* third transition state for hydrolysis of the Si-N bond of Si(CH2SiH3)(OH)2-NHSiH3, a cluster model of SiCN, by water assisted by NH3 in aqueous solution, 3 further explicit waters, etchant at 1 mol/L, associative path; at this point: Si-N breaks: ωB97M-V/SMD//B3LYP-D4 Wiberg bond order (WBO) of the silicon–nitrogen bond to the leaving group 0.22, IAO partial charge of the central Si 1.77 e, IAO partial charge of the leaving nitrogen atom -0.96 e
* fourth transition state in the aqueous cleavage of the Si-N bond of Si(NHSiH3)(NH2)2-NH2 (a cluster model of silicon nitride) by HF with HCl, 3 further explicit waters, etchant at 1 mol/L, its parts already together, associative path; at this point: Si-F forms: ωB97M-V/SMD//B3LYP-D4 Wiberg bond order (WBO) of the silicon–nitrogen bond to the leaving group 0.52, IAO partial charge of the central Si 1.77 e, IAO partial charge of the leaving nitrogen atom -0.77 e, Wiberg bond order of the Si–F bond being formed 0.07
* third transition state in the aqueous cleavage of the Si-N bond of Si(NHSiH3)F2-NHSiH3 (a cluster model of silicon nitride) by F⁻ with NH4⁺, 3 further explicit waters, etchant at 1 mol/L, its parts already together, associative path; at this point: Si-O forms: ωB97M-V/SMD//B3LYP-D4 Wiberg bond order (WBO) of the silicon–nitrogen bond to the leaving group 0.48, IAO partial charge of the central Si 1.93 e, IAO partial charge of the leaving nitrogen atom -0.93 e, Wiberg bond order of the Si–O bond being formed 0.10
* IM2 in aqueous acid hydrolysis (H3O⁺) of the Si–N bond of the silicon nitride model cluster SiF3–NHSiF3, 3 further explicit waters, etchant at 1 mol/L, associative path; at this point: adduct: ωB97M-V/SMD//B3LYP-D4 Wiberg bond order (WBO) of the silicon–nitrogen bond to the leaving group 0.72, IAO partial charge of the central Si 1.99 e, IAO partial charge of the leaving nitrogen atom -1.23 e, Si-O WBO (newly formed bond) 0.65
* second transition state in the aqueous cleavage of the Si-N bond of SiF2-NH in the ring SiF2NH(SiH2NH)3 (a cluster model of silicon nitride) by water (helped by H3PO4), 3 further explicit waters, etchant at 1 mol/L, associative path; at this point: H transfer: ωB97M-V/SMD//B3LYP-D4 Wiberg bond order (WBO) of the silicon–nitrogen bond to the leaving group 0.63, IAO partial charge of the central Si 1.88 e, IAO partial charge of the leaving nitrogen atom -1.11 e
* second transition state for breaking the Si-N bond between Si(NH2)F2 and NHSiH3 by HF plus H3PO4 in water, in a cluster model of silicon nitride, 3 further explicit waters, etchant at 1 mol/L, its parts already together, associative path; at this point: Si-F forms and 2 H transfers: ωB97M-V/SMD//B3LYP-D4 Wiberg bond order (WBO) of the silicon–nitrogen bond to the leaving group 0.68, IAO partial charge of the central Si 1.89 e, IAO partial charge of the leaving nitrogen atom -1.18 e, Wiberg bond order of the Si–F bond being formed 0.17
* silicon nitride cluster model Si(NH2)3-NH2 in the second intermediate state of its Si–N bond-breaking reaction with HF in water, 1 further explicit water, etchant at 1 mol/L, associative path; at this point: adduct: ωB97M-V/SMD//B3LYP-D4 Wiberg bond order (WBO) of the silicon–nitrogen bond to the leaving group 0.38, IAO partial charge of the central Si 1.77 e, IAO partial charge of the leaving nitrogen atom -0.77 e, Si-F WBO (newly formed bond) 0.48
* first transition state for breaking the Si-N bond between Si(NHSiH3)(NH2)2 and NHSiH3 (SiN cluster model) by HF together with HCl in aqueous solution, 3 further explicit waters, etchant at 1 mol/L, its parts already together, associative path; at this point: Si-F forms: ωB97M-V/SMD//B3LYP-D4 Wiberg bond order (WBO) of the silicon–nitrogen bond to the leaving group 0.85, IAO partial charge of the central Si 1.78 e, IAO partial charge of the leaving nitrogen atom -1.20 e, Wiberg bond order of the Si–F bond being formed 0.09
* the first transition state in the aqueous cleavage of the Si-N bond of Si(OH)3-NHSiH3 (a cluster model of silicon nitride) by OH⁻, 6 further explicit waters, etchant at 1 mol/L, associative path; at this point: Si-O forms and 2 H transfers: ωB97M-V/SMD//B3LYP-D4 Wiberg bond order (WBO) of the silicon–nitrogen bond to the leaving group 0.76, IAO partial charge of the central Si 1.82 e, IAO partial charge of the leaving nitrogen atom -1.19 e, Wiberg bond order of the Si–O bond being formed 0.31
* second transition state for breaking the Si-N bond between Si(NH2)2(OH) and N(SiH3)2 by the HF2⁻ anion with the NH4⁺ cation in water, in a cluster model of silicon nitride, 3 further explicit waters, etchant at 1 mol/L, its parts already together, associative path; at this point: 2 H transfers: ωB97M-V/SMD//B3LYP-D4 Wiberg bond order (WBO) of the silicon–nitrogen bond to the leaving group 0.73, IAO partial charge of the central Si 1.81 e, IAO partial charge of the leaving nitrogen atom -1.33 e
* the second transition state in the aqueous cleavage of the Si-N bond of Si(SiH3)3-NHSiH3 (a cluster model of silicon-rich nitride) by water, 3 further explicit waters, in pure water, associative path; at this point: Si-N breaks and H transfer: ωB97M-V/SMD//B3LYP-D4 Wiberg bond order (WBO) of the silicon–nitrogen bond to the leaving group 0.65, IAO partial charge of the central Si 0.67 e, IAO partial charge of the leaving nitrogen atom -1.05 e
* fifth transition state in the aqueous cleavage of the Si-N bond of Si(NHSiH3)2(NH2)-NHSiH3 (a cluster model of silicon nitride) by water (helped by NH3), 3 further explicit waters, etchant at 1 mol/L, associative path; at this point: Si-N breaks: ωB97M-V/SMD//B3LYP-D4 Wiberg bond order (WBO) of the silicon–nitrogen bond to the leaving group 0.21, IAO partial charge of the central Si 1.72 e, IAO partial charge of the leaving nitrogen atom -0.97 e